## MnFeCl5 (C2/c)
r²SCAN+U+rVV10 results
theoretical band gap: 1.1 eV

## Y2TiPd9 (P4/mmm)
r²SCAN results
theoretical band gap: 0.0 eV

## lanthanum orthoantimonate (P21/c)
HSE results
theoretical band gap: 5.0 eV

## K3PaTe8 (I-42m)
r²SCAN+rVV10 results
theoretical band gap: 0.9 eV

## Hg2CdF6 (P42/mnm)
HSE results
theoretical band gap: 2.9 eV

## CmZnSbO (P4/nmm)
r²SCAN results
theoretical band gap: 0.5 eV

## NaAcCr2O8 (I-4m2)
r²SCAN results
theoretical band gap: 2.7 eV

## SrRh(BO3)2 (R-3)
r²SCAN results
theoretical band gap: 0.0 eV

## V6GaAl2 (P-1)
r²SCAN results
theoretical band gap: 0.0 eV

## Sr7Re4O19 (C2/m)
HSE results
theoretical band gap: 1.1 eV

## K3NaCu2H6 (P-3m1)
HSE results
theoretical band gap: 2.6 eV

## La2Ni (P-62m)
r²SCAN results
theoretical band gap: 0.0 eV

## Ba2CaSnSe4 (P2/m)
r²SCAN+rVV10 results
theoretical band gap: 1.7 eV

## PrTl (Pm-3m)
r²SCAN results
remark: 4f levels left out
theoretical band gap: 0.0 eV

## K3Co2Cl2F5 (Imm2)
HSE results
theoretical band gap: 5.0 eV

## CsCoScTe3 (Cmcm)
HSE results
theoretical band gap: 1.6 eV

## KLi2AsSe4 (I-42m)
HSE results
theoretical band gap: 1.8 eV

## MnAlCm3S7 (P63)
r²SCAN results
theoretical band gap: 1.8 eV

## KReF6 (R-3m)
HSE results
theoretical band gap: 1.8 eV

## Ti2MnIr (Fm-3m)
r²SCAN results
theoretical band gap: 0.0 eV

## SrYAu2Ge2 (P-3m1)
r²SCAN results
theoretical band gap: 0.0 eV

## strontium zirconate (C2/m)
r²SCAN results
theoretical band gap: 4.3 eV

## Rh2CrGe (I4/mmm)
HSE results
theoretical band gap: 0.0 eV

## Mn2Ni5Si (Pbam)
r²SCAN results
theoretical band gap: 0.0 eV